Computed values

Within DFT-HSE06, the C_N–Ca_Al pair in AlN (charge -1, spin 1/2, about C3v symmetry, nucleus: Al with 3 N at 1.89 to 1.90 Å and 1 C at 1.92 Å, 1.92 Å from the atom with the most spin, mean of 3 alike) (remark: the isotropic part lacks core polarization) is found to have a principal ²⁷Al hyperfine value (smallest in size) of -30.6 MHz, a principal ²⁷Al hyperfine value (middle in size) of -33.8 MHz and a principal ²⁷Al hyperfine value (largest in size) of -34.4 MHz.